According to PBEsol, beta-zinc pyrovanadate (C2/m, no. 12) (ε_biax = +1% in the (010) plane) has an elastic strain energy of 0.831 meV per atom and an average in-plane stress (tensile positive) of 1.400 GPa.
According to PET-OMAD-S (machine-learned potential), theta-Al2O3 (C2/m) (-2% uniaxial strain along [001]) has an elastic strain energy of 3.534 meV per atom and a σ_uniaxial (tensile > 0) of -5.877 GPa.
At the PBEsol level, FeO₆RuTi₂ (R3, no. 146) (-2.25% uniaxial deformation along [112̄0]) shows an elastic strain energy of 1.585 meV per atom and a σ_uniaxial (tensile > 0) of -2.452 GPa.
According to MACE-MPA-0 (machine-learned potential), P₆Ta₅ (P6₃/mcm, no. 193) (ε_biax = +0.75% in the (101̄0) plane) has an elastic strain energy of 1.286 meV per atom and an average in-plane stress (tensile positive) of 1.671 GPa.